Sn4As7N (space group R3) was studied in vdW-DF-cx (remark: doubtful: it includes the strain energy of another functional's geometry), where its ΔE_f equals 0.11 eV per atom.
Sr4Au4Bi3Sb (space group P-43m) was studied in PBEsol, where its calculated bandgap equals 0.00 eV.
Within r2SCAN, HfPdCuGe2 (space group I-4m2) is found to have a density of electronic states g(E) within roughly 0.2 eV on either side of the Fermi level of 0.245 states/eV per atom.
Within LDA, tetragonal Cl6 Ir1 Li1 Rb2 (space group #87) is found to have a wavenumber of the lowest-lying optical phonon at the Brillouin zone centre (negative if imaginary) of 51.67 cm^-1.
Within MS-PBEl, trigonal Cd1 K1 Li1 O2 (space group #156) is found to have a ΔE_f of -1.25 eV per atom.
cubic F6 In1 La1 (space group #225) (-1% biaxial strain in the (001) plane) was studied in vdW-DF3-opt1 (remark: without LO-TO splitting), where its highest Γ-point phonon frequency equals 603 cm^-1.
cubic B1 Pb1 Ti3 (space group #221) was studied in HSE06, where its calculated bandgap equals 0.00 eV.
tetragonal Mg1 Pd1 Zn2 (space group #123) was studied in HISS (remark: without LO-TO splitting), where its highest Γ-point phonon frequency equals 291 cm^-1.